Computed values

Task: estimate the DFT (r2SCAN) result for the (001) surface of Sr2Pt2Cd (Immm) (ending in Sr over Pt2Cd).
Answer: surface energy 0.72 J/m²

Task: estimate the DFT (r2SCAN) result for Ca<sub>3</sub>MgPd<sub>3</sub> (010) (Cmcm, #63) (outermost layer 2 Ca, subsurface Pd and 2 Pd).
Answer: surface energy 0.83 J/m²

Q: What does DFT (r2SCAN) give for VIr<sub>3</sub> (111) (Pm-3m, #221) (outermost layer VIr<sub>3</sub>, subsurface VIr<sub>3</sub>)?
A: The surface energy is 2.75 J/m².

Q: What does DFT (r2SCAN) give for Mg<sub>5</sub>In<sub>3</sub> (111) (Fmmm, #69) (outermost layer half a layer of In, subsurface Mg, In and Mg)?
A: The surface energy is 0.69 J/m².

Q: What does DFT (r2SCAN) give for Y<sub>3</sub>Co<sub>4</sub>B<sub>4</sub>N<sub>3</sub> (103) (I4/mmm, #139) (outermost layer half a layer of Y, subsurface Y and Co)?
A: The surface energy is 2.76 J/m².

Q: What does DFT (r2SCAN) give for In<sub>2</sub>Nb<sub>3</sub>F<sub>9</sub> (001) (C2/m, #12) (outermost layer 2 In, subsurface 5 F)?
A: The surface energy is 0.12 J/m².

Q: What does DFT (r2SCAN) give for BaSi<sub>6</sub>ON<sub>8</sub> (010) (Imm2, #44) (outermost layer 2 N, subsurface N)?
A: The surface energy is 2.31 J/m².

Q: What does DFT (r2SCAN) give for the (101) surface of MnN (Pmmn) (ending in 3 Mn over 2 N)?
A: The surface energy is 1.09 J/m².

Task: estimate the DFT (r2SCAN) result for Nb<sub>2</sub>PtGa<sub>3</sub> (0001) (P6<sub>3</sub>/mmc, #194) (outermost layer half a layer of Ga, subsurface Nb).
Answer: surface energy 2.01 J/m²

Task: estimate the DFT (r2SCAN) result for the (011) surface of SrRhPt (Imma) (ending in half a plane of Pt over Sr).
Answer: surface energy 1.29 J/m²

Q: What does DFT (r2SCAN) give for ordered Ge<sub>0.5</sub>Si<sub>0.5</sub>O<sub>2</sub> (01-12) (P3<sub>1</sub>21, #152) (outermost layer O, subsurface O)?
A: The surface energy is 0.93 J/m².

Q: What does DFT (r2SCAN) give for the (112) surface of Nb4RhIr3 (Pmmm) (ending in Nb4RhIr3 over Nb4RhIr3)?
A: The surface energy is 2.26 J/m².

Task: estimate the DFT (r2SCAN) result for YIrSn (210) (Pnma, #62) (outermost layer Ir, subsurface Y).
Answer: surface energy 1.17 J/m²

Task: estimate the DFT (r2SCAN) result for monoclinic KGdW (110) (outermost layer 3 O, subsurface W<sub>2</sub>O<sub>2</sub>).
Answer: surface energy 0.53 J/m²

Task: estimate the DFT (r2SCAN) result for CaPtSb (001) (Pnma, #62) (outermost layer PtSb, subsurface Ca).
Answer: surface energy 1.03 J/m²

Task: estimate the r2SCAN+rVV10 result for Ag<sub>2</sub>SnTe<sub>3</sub> (010) (Imm2, #44) (outermost layer AgTe, subsurface SnTe).
Answer: surface energy 0.32 J/m²